DFT results

Crystal & Space group & Functional & Remark & Highest-frequency Γ mode without LO–TO splitting [cm⁻¹] \\
\hline
Hf5CN4 & C2/m & MACE-MPA-0 (machine-learned potential) & without LO-TO splitting & 530 \\
MgYAuAg intermetallic & F-43m & DFT (PBEsol) & without LO-TO splitting & 213 \\
YFe2BSi & I4mm & DFT (PBEsol) & doubtful: it relaxed to a cell whose proportions differ from the given one's by over 8%; without LO-TO splitting & 516 \\
Nb2Ru3In intermetallic & P4/mmm & PET-OMAD-S (machine-learned potential) & without LO-TO splitting & 230 \\
Fr5HF4 & I4/m & DFT (PBEsol) & without LO-TO splitting & 536 \\
Ag7Cu3 intermetallic & P4/mmm & EAM (force field) & without LO-TO splitting & 232 \\
Mg2Zn3S4Se & I-4m2 & DFT (PBEsol) & without LO-TO splitting & 395 \\
ScNi5Al4 & P4/mmm & DFT (PBEsol) & without LO-TO splitting & 373 \\